First-principles data

metal-insulator-metal stack (monoclinic HfO<sub>2</sub>(001), Ti<sub>3</sub>AlC(001) electrodes), Hf atom (bonded to 5 O at 2.07 to 2.72 Å and 1 C at 2.20 Å; bonded to the added C; 2.7 Å into the monoclinic HfO2(001) from the electrode's outer plane) at C on O's site (1.5 Å outside the electrode's outer plane) in a stack | LAK ΔSCF on r2SCAN geometries (remark: atoms' shifts narrowly missed their lab check; one small model of the interface; atoms move off their sites; the stack's own moments are left out; a final state screened by an electron from the metal, up to 1 eV under the poorly screened one; the oxide's binding energies are probably too high) | Hf 4f binding-energy shift from gaseous HfF<sub>4</sub> (Fermi-level reference for the solid, vacuum-level reference for the gas): -9.00 eV